{"compound": "pristine TiN(100)", "system": "reaction [C4H9S]* + W(CO)6 → [C4H9S]W(CO)5* + CO at a full inhibitor layer of butanethiol (bound by BuSH → C4H9S* + ½ H2; 5.6 per nm²), less one molecule per cell,, cell footprint 1.78 nm², gas pressure set to 10 Pa", "method": "transition-state theory on rev-vdW-DF2//r2SCAN+rVV10", "remark": "not checked against measurements; a higher saddle may lie on the way; a structure isn't fully relaxed; an unconfirmed saddle; other bonds change too; the reference layer relaxed to a lower form; the separated products may be too high; with estimated vibrations", "log10 of the net rate per site in s⁻¹, ignoring competing reactions (150 °C)": -36.2, "log10 of the net rate per site in s⁻¹, ignoring competing reactions (250 °C)": -29.6, "log10 of the net rate per site in s⁻¹, ignoring competing reactions (350 °C)": -25.2}
{"compound": "B adatom on the Mo(110) surface with an initial B areal density of 23.2 nm⁻²", "system": "periodic surface cell of 1.12 square nanometres", "method": "optB88-vdW//rev-vdW-DF2", "remark": "the same calculation in rev-vdW-DF2 missed its lab check on clean surfaces", "formation energy (against BH3(g) and H2(g)) [eV]": -1.61, "change in adsorption energy from the clean surface (positive if weaker) [eV]": -0.76}